Calculated properties

At the HSE06 on r2SCAN+rVV10 geometries level, α-PbO2-type TiO2 with 2 Zn for Ti and 4 Sb for Ti in 12 formula units (lowest arrangement found, stress-free) (remark: the same calculation in r2SCAN+rVV10 missed its lab check; these methods wrongly put other TiO2 phases below rutile; the α-PbO2-type cell's phonons weren't tested) shows an energy relative to the rutile phase of 13.9 meV per formula unit.
At the DFT (PBEsol) level, anatase TiO2 co-doped with 1 Mg and 2 Sb on Ti sites per 16 formula units (minimum-energy configuration among those examined, at zero applied stress) (remark: the same calculation in r2SCAN+rVV10 missed its lab check; the rutile cell can't hold a distortion that may lower it; these methods wrongly put other TiO2 phases below rutile) shows an energy relative to the rutile phase of -10.4 meV per formula unit.